Within transition-state theory on ωB97M-V//r²SCAN+rVV10, the reaction O-H* + Si2Cl6 → O-Si(SiCl3)Cl2* + HCl on amorphous SiO₂ with 4.1×10¹⁴ OH/cm² (1.45 nm² cell, gas at 10 Pa) (remark: r2SCAN+rVV10 missed its lab check on sticking probabilities; one patch of a glass that a learned potential made; the saddle may be that of another motion; the slab has a lower form) is found to have an Arrhenius activation energy referenced to the adsorbed state at 250 °C of 0.83 eV, a log10 of the rate constant from the adsorbed state in s⁻¹ at 250 °C of 3.4, a lg(k_rev/s⁻¹), T = 250 °C of 1.1 and a log10 of the reaction probability per impingement at T = 250 °C of -6.7.